DFT results

ordered In0.6Al0.4P (space group R3m, No. 160) was studied in DFT-PBE, where its volume equals 24 Å³/atom.
Within SevenNet-0 (machine-learned potential), RuCoNiSi6 (space group I4mm, No. 107) is found to have a bulk modulus of 155 GPa.
CoNi4Si10 (space group C2/m, No. 12) was studied in DFT-PBEsol, where its volume equals 13 Å³/atom.
cubic potassium hexachlorostannate (space group Fm-3m, No. 225) was studied in DFT-PBEsol, where its calculated band gap equals 2.3 eV.